formula, symmetry, functional, energy change from FM to the most stable non-FM ordering [meV per magnetic atom]
Ba2FeReO6, "P63mc, hexagonal", r²SCAN, 61